Q: What does LDA on r2SCAN+rVV10 geometries give for an m-Hf0.5Zr0.5O2 (-111) slab in vacuum (P21/c, 6 cation layers) (Hf–Zr alternating planes, no adsorbates, 2 Nd_Hf + 1 V_O / 44 Å², dopants in the outermost cation layer) (remark: the same calculation in r2SCAN+rVV10 missed its lab check)?
A: The segregation energy from the film's middle (negative if favorable) is -1.290 eV per Nd.